Computed values

compound & case & method & remark & result \\
\hline
amorphous SiO2 with 4.1 OH per nm² & reaction O-H* + Hf(NMe2)4 → O-Hf(NMe2)3* + HNMe2 (Hf(NMe2)4 = tetrakis(dimethylamido)hafnium) at a full inhibitor layer of butanoic acid (bound by nPrCOOH + OH* → C4H7O2* + H2O; 3.4 per nm²), 1.45 nm² cell & optB88-vdW//r2SCAN+rVV10 & not checked against measurements; an unconfirmed saddle; one patch of a glass that a learned potential made; the slab has a lower form & ΔE‡ relative to the separated reactants 0.11 eV; energy barrier with respect to the adsorbed state 1.29 eV \\
amorphous HfO2 with 6.7 OH per 100 Å² of surface & reaction O-H* + Hf(NMe2)4 → O-Hf(NMe2)3* + HNMe2 (Hf(NMe2)4 = tetrakis(dimethylamido)hafnium) at a full inhibitor layer of trichloro(propyl)silane (bound by Si(nPr)Cl3 + H* → SiC3H7Cl2* + HCl; 2.5 per nm²), less one molecule per cell,, supercell area of 1.19 nm² & optB88-vdW//r2SCAN+rVV10 & not checked against measurements; a surface atom is drawn up, over an unknown barrier; from a constrained structure, not a true saddle; one patch of a glass that a learned potential made; the top may be a constrained point on the way into the layer & ΔE‡ relative to the separated reactants -0.18 eV; energy barrier with respect to the adsorbed state 1.09 eV; ΔE‡ shift of the TS level by the inhibitor (inhibited − uninhibited, best site on each) 1.83 eV \\
a-Si3N4 with an areal density of 4.3 per nm² for NH2 and 4.3 per nm² for NH & reaction Mo(CO)6 → MoC6O6(NH2)* (in which the surface's Si-N bond parts, with what it took from the surface in brackets) at a full inhibitor layer of trichloro(propyl)silane (bound by Si(nPr)Cl3 + H* → SiC3H7Cl2* + HCl; 2.6 per nm²), supercell area of 1.16 nm² & rev-vdW-DF2//r2SCAN+rVV10 & not checked against measurements; a higher saddle may lie on the way; an unconfirmed saddle; its edge-sharing tetrahedra may be unusually reactive; one patch of a glass that a learned potential made; the slab has a lower form & ΔE‡ relative to the separated reactants 2.74 eV; energy barrier with respect to the adsorbed state 3.27 eV; ΔE‡ shift of the TS level by the inhibitor (inhibited − uninhibited, best site on each) 1.70 eV \\
bare (0001) face of ruthenium & reaction AlMe3 → AlMe2* + Me* (AlMe3 = trimethylaluminium) at a full inhibitor layer of aniline (bound by aniline → C6H6N* + ½ H2; 1.9 per nm²), less one molecule per cell,, supercell area of 1.57 nm² & rev-vdW-DF2//r2SCAN+rVV10 & not checked against measurements; other bonds change too & ΔE‡ relative to the separated reactants -2.24 eV; ΔE_rxn (separated reactants → adsorbed products) -2.49 eV \\
bare (110) face of tungsten & reaction [C2H5S]* + Mo(CO)6 → [C2H5S]Mo(CO)5* + CO at a full inhibitor layer of ethanethiol (bound by EtSH → C2H5S* + ½ H2; 6.1 per nm²), supercell area of 1.48 nm² & r2SCAN+rVV10 & not checked against measurements; from a constrained structure, not a true saddle & ΔE‡ relative to the separated reactants 4.11 eV; energy barrier with respect to the adsorbed state 4.47 eV \\
pristine (100) surface of TiN & reaction Mo(PhEt)2 → Mo(PhEt)* + PhEt* (Mo(PhEt)2 = bis(ethylbenzene)molybdenum) at a full inhibitor layer of bis(dimethylamino)dimethylsilane (bound by SiMe2(NMe2)2 → SiC4H12N* + C2H6N*; 1.1 per nm²), less one molecule per cell,, supercell area of 1.78 nm² & optB88-vdW//r2SCAN+rVV10 & not checked against measurements; a structure isn't fully relaxed; from a constrained structure, not a true saddle & ΔE‡ relative to the separated reactants -1.33 eV; ΔE‡ shift of the TS level by the inhibitor (inhibited − uninhibited, best site on each) -1.17 eV \\
amorphous Al2O3 with 7.2 OH per 100 Å² of surface & reaction O-H* + WCl5 → O-WCl4* + HCl, supercell area of 1.11 nm² & rev-vdW-DF2//r2SCAN+rVV10 & r2SCAN+rVV10 missed its lab check on barriers; a lower path may exist; one patch of a glass that a learned potential made; the slab has a lower form & ΔE‡ relative to the separated reactants -1.21 eV \\
a-SiO2 (1 OH per 6 Si, Si36O75H6 supercell) & reaction Si-O + H2O → Si-OH + H-O of one molecule with one Si-O bond, representative scissile bond of 1.61 Å, attacked Si center 4-fold coordinated by O, departing O 2-fold by Si with a bond angle of 171° & rev-vdW-DF2 on r2SCAN+rVV10 geometries & barely checked against measurements; the glass is a bond-switching model; probably about 0.2 eV too low, to judge by coupled cluster on molecules & reaction barrier measured from the free molecule and the empty glass 1.10 eV; energy barrier relative to the most stable pre-reaction complex at the bond 1.44 eV \\
amorphous TiO2 with 4.1 OH per nm², carrying the product of O-H* + MoF6 → O-MoF5* + HF (with that O pulled off the surface in the product's settled form) & reaction MoOF5* + H2 → MoHOF4* + HF, 1.46 nm² cell & optB88-vdW//r2SCAN+rVV10 & not checked against measurements; one patch of a glass that a learned potential made; the precursor's own reaction is doubtful; the reference surface relaxed to a lower form; the surface rearranged as it relaxed & ΔE‡ relative to the separated reactants 1.49 eV; ΔE_rxn (separated reactants → adsorbed products) 1.09 eV; energy of the separated products relative to the separated reactants 1.54 eV; reaction energy from the separated reactants to the separated products, with the surface annealed 1.41 eV; desorption energy E_des of the gas-phase product 0.45 eV \\
vitreous HfSiO4 & reaction Hf-O + NH3 → Hf-NH2 + H-O of one molecule with one Hf-O bond, typical-bond average, N = 3 & r2SCAN on r2SCAN+rVV10 geometries & barely checked against measurements; a learned potential made the glass; probably about 0.2 eV too low, to judge by coupled cluster on molecules; the search is unsure in glasses with a metal; at some sites the attacked bond doesn't fully break & reaction barrier measured from the free molecule and the empty glass 1.66 eV \\
bare C54-TiSi2(001) & reaction [C2H5O]* + MoO2Cl2 → Cl* + [C2H5O]MoO2Cl at a full inhibitor layer of ethanol (bound by EtOH → C2H5O* + H*; 5.1 per nm²), 1.57 nm² cell & r2SCAN+rVV10 & not checked against measurements; from a constrained structure, not a true saddle; the slab has a lower form; the top may be a constrained point on the way into the layer & ΔE‡ relative to the separated reactants -0.33 eV; energy barrier with respect to the adsorbed state 0.23 eV \\
amorphous Ta2O5 with 4.7 OH per nm² & reaction MoOF4 → MoOF3* + F*, 1.27 nm² cell & rev-vdW-DF2//r2SCAN+rVV10 & r2SCAN+rVV10 missed its lab check on barriers; one patch of a glass that a learned potential made; the slab has a lower form & ΔE‡ relative to the separated reactants -0.90 eV \\